Computed values

compound	space group	case	functional	remark	VBM depth below vacuum [eV]
MgCoO2	Pmn21	(100)-oriented surface, 6.6-Å-thick slab	PBE+U	not the ground state	4.44
InGaAlP3	P3m1	(11-20)-oriented surface, 4.0-Å-thick slab	PBE	-	5.71
MoO3	-	sheet	SCAN	-	8.90
ordered Cd0.5Zn0.5Se	P3m1	(11-20)-oriented surface, 12.4-Å-thick slab	HSE06@PBE	-	6.28